monoclinic ordered Mg0.5Zn0.5O (Cm), P3m1 order by HSE06 hybrid DFT (remark: doubtful: it includes the strain energy of another functional's geometry) => relative energy vs. Pm ordering -0.904 meV atom⁻¹
rhombohedral ordered Ga0.5Al0.5N (R3m), R3m order with 50% unlike pairs by DFT (PBE) => relative energy vs. Pm ordering 0.953 meV atom⁻¹
triclinic ordered In0.5Al0.5As0.5Sb0.25P0.25 (P1), P1 order with 56% unlike pairs by DFT (PBE) => relative energy vs. Pm ordering -1.792 meV atom⁻¹
monoclinic ordered Ga0.25Al0.75N (Cm), Cm order with 46% unlike pairs by DFT (PBEsol) => relative energy vs. Pm ordering -0.654 meV atom⁻¹
triclinic ordered PtS0.5Se1.5 (P1) by SevenNet-0 (machine-learned potential) (remark: doubtful: it includes the strain energy of another functional's geometry) => relative energy vs. Pm ordering -0.568 meV atom⁻¹
ScInAl2N4 (P1), P1 order with 56% unlike pairs by HSE06 hybrid DFT (remark: doubtful: it includes the strain energy of another functional's geometry) => relative energy vs. Pm ordering -8.168 meV atom⁻¹